Sc8P3Te3S in R-3m | r²SCAN | Drude plasma energy ħΩ_p 2.34 eV | Fermi velocity v_F (rms) 3.07 ×10⁵ m/s | electrical resistivity times electron MFP 30.4 ×10⁻¹⁶ Ω m² | smallest principal plasma frequency 1.37 eV | maximum plasma energy ħω_p 2.69 eV | figure of merit ρλ along the optimal transport axis 23.4 ×10⁻¹⁶ Ω m²
Mg2BeBr6 in C2/c | r2SCAN+rVV10 shifted to the HSE06 gap | refractive index in the long-wavelength limit 1.75 | electronic contribution to the dielectric constant 3.08 | refractive index at 589 nm 1.78 | birefringence in the long-wavelength limit 0.025 | birefringence at 589 nm 0.026 | V-number 37
Hf3Se4 in P63/m | r²SCAN (remark: metallic, and in good metals electrons carry most of the heat) | B/G ratio 1.74 | longitudinal speed of sound 3.81 km/s | shear-wave speed c_s 2.18 km/s | mean sound speed 2.42 km/s | Debye temperature T_D 249 K | minimum phonon thermal conductivity 0.54 W/(m·K)
intermetallic MnRh2Ir in #123 | r²SCAN | wavelength at the reflectance minimum 420 nm | R at the reflectance dip 67 %
SnAt2 in P63mc | r2SCAN+rVV10 | DOS effective mass m_d* of the conduction band 0.23 m0 | effective density of states for electrons at T = 300 K 2.7e+18 cm⁻³ | energy offset of the second conduction band from the first 0.39 eV | effective mass (holes) 0.55 m0 | density of states effective mass of holes 0.60 m0 | effective density of states in the valence band at 300 K 1.2e+19 cm⁻³
inverse spinel CuFe2O4 in #74 | r2SCAN+U | mean Bader atomic volume of copper 8.8 Å³ | mean Bader atomic volume of iron 8.5 Å³ | mean Bader atomic volume of oxygen 12.1 Å³
intermetallic Sr4RhPt in #15 | r²SCAN | G-modulus 13.3 GPa | Young's modulus 35.0 GPa | Poisson's coefficient ν 0.31 | D_calc 5.54 g/cm3 | bulk modulus of elasticity 30.8 GPa | Ranganathan–Ostoja-Starzewski anisotropy index 1.8
sodium silver fluoride (NaAg2F3) in #59 | r²SCAN | E above hull 10 meV/atom | cohesive energy 3.32 eV atom⁻¹ | D_calc 5.98 g/cm3
barium tin germanide (Ba2SnGe) in #38 | r²SCAN | reflectance at 450 nm 47 % | reflectance at 550 nm 41 % | reflectance at 633 nm 42 % | reflectance at 650 nm 41 %
Br3 F1 Pd1 Tl2 in #38 | HSE06 | calculated bandgap 1.6 eV
thallium bismuth selenide (TlBiSe2) in #166 | r2SCAN+rVV10 | principal component of the electric field gradient at the selenium site -0.48 ×10²¹ V/m² | EFG asymmetry parameter η at the Se site 0.00
Ta7Te12 in C2/m | HSE06 | highest Ta on-site moment magnitude within atom-centered spheres 0.90 μ_B
intermetallic V2FeAl in #139 | r²SCAN | principal component of the electric field gradient at the iron site -0.90 ×10²¹ V/m² | EFG asymmetry parameter η at the Fe site 0.00 | principal component of the electric field gradient at the aluminum site 0.58 ×10²¹ V/m² | EFG asymmetry parameter η at the Al site 0.00 | Al quadrupolar coupling constant C_Q (absolute value) 2.06 MHz | highest nuclear quadrupole resonance frequency of aluminum 0.617 MHz
intermetallic V3Co2Rh3 in #71 | r²SCAN | V–Co nearest-neighbor distance 2.45 Å | V–Rh nearest-neighbor distance 2.59 Å
delafossite YbAgO2 | r²SCAN | per-atom electron population of the occupied O(2p) states 5.0 | occupied O 2p band centre relative to the VBM -3.03 eV
zinc scandium indium sulfide (ZnScInS3) in #63 | r²SCAN | principal component of the electric field gradient at the zinc site -3.93 ×10²¹ V/m² | EFG asymmetry parameter η at the Zn site 0.17 | Zn quadrupolar coupling constant C_Q (absolute value) 11.6 MHz | highest nuclear quadrupole resonance frequency of zinc 3.46 MHz | principal component of the electric field gradient at the scandium site 2.39 ×10²¹ V/m² | EFG asymmetry parameter η at the Sc site 0.13